Calculated properties

| formula | system | method | remark | result |
|---|---|---|---|---|
| a-InGaZnO4 at a low density of 4.75 g/cm³ | In atom (bonded to 4 O; to 5 O without the defect; 3.28 Å from the defect) at an O vacancy holding one H (charge -1; as H on metal; the missing O was bonded to 1 In, 1 Ga and 1 Zn; nearest metals Zn at 1.6 Å, Ga at 2.0 Å, In at 2.5 Å, Ga at 3.2 Å and Zn at 3.7 Å) | r²SCAN | not checked against measurements; a learned potential made the glass; metals trap two of the electrons, and in HSE06 such forms are almost never as stable as charge +1; without the cell's charged background, about 0.2 eV higher per unit of positive charge; with the core hole its sign may differ | initial-state In 1s core-level binding energy shift relative to the In average in the defect-free film 0.64 eV; initial-state indium 1s core-electron binding energy minus that of the same atom without the defect -0.08 eV |
| gas-phase reaction SeHF → SeH + F | - | PBE0-D3(BJ) | - | bond dissociation enthalpy at 298 K 315.4 kJ mol⁻¹; reaction entropy ΔSr (298 K, 1 bar) 111 J/(mol K) |
| otherwise H-covered Si(001)-(2×1) with SB steps (rebonded) | reaction SiH2Cl* + H* → SiH2* + HCl(g) (elimination from an adsorbed fragment; the group's Cl leaves with the other site's H, and its Si atom bonds to that site) at two neighbouring rebonded atoms at a step's foot (Si-SiH2Cl and Si-H), 4.73 nm² simulation cell | ωB97M-V//r²SCAN+rVV10 | not checked against measurements | reaction barrier 3.12 eV; ΔE‡_rev (adsorbed products) 1.11 eV |
| gaseous MnI(CO)5⁻ | anion of: pentacarbonyliodomanganese | ωB97M-V//ωB97X-D3(BJ) | - | ground state multiplicity M 2 |